Calculated properties

Task: estimate the DFT-PBEsol result for the lithium gold telluride LiAuTe2 in P3m1.
Answer: c-axis resistivity–mean free path product 277.2 10⁻¹⁶ Ω m²

Task: estimate the DFT (r2SCAN) result for SrNi2B2N in I4/mmm (same cell size and shape as SrRh2B2N).
Answer: c-axis resistivity–mean free path product 14.96 10⁻¹⁶ Ω m²

Q: What does DFT (r2SCAN) give for SrPt2GeAl in I-4m2?
A: The c-axis resistivity–mean free path product is 33.81 10⁻¹⁶ Ω m².

Task: estimate the vdW-DF result for the Li-Mg compound LiMg in P-6m2.
Answer: c-axis resistivity–mean free path product 12.53 10⁻¹⁶ Ω m²